DFT results

Within rev-vdW-DF2, the band of the Hf-N stretch of N bonded to two C and Hf (mixed with the rock of CH3 bonded to C; skeletal bend at N bonded to two C and Hf; the highest in wavenumber of 3 such; one mode per cell) at the reacting site after the step O-H* + Hf(NEtMe)4 → O-Hf(NEtMe)3* + HNEtMe on amorphous SiO2 surface with 4.1 OH groups per nm² (in-plane cell area of 1.5 nm²) (remark: not checked against measurements; one small patch, and a learned potential made the glass; the product may have lower forms) is found to have an infrared intensity per cell for polarization perpendicular to the surface of 3.1 km/mol.

Within r2SCAN+rVV10, the band of the wag of H bonded to Ge and Si (mixed with the torsion of GeH2 bonded to Ge; one mode per cell) at the reacting site after the step Ge2H6(g) → Ge2H5* + H* (at neighbouring atoms of two dimers in one row (bare Si and bare Si)) on clean Si(001)-2×1 (2.4 nm² cell) (remark: not checked against measurements; this method's intensities are noisy on Si and Ge, and weak ones by twofold or more; the product may have lower forms) is found to have an infrared intensity per cell for polarization perpendicular to the surface of 1.6 km/mol.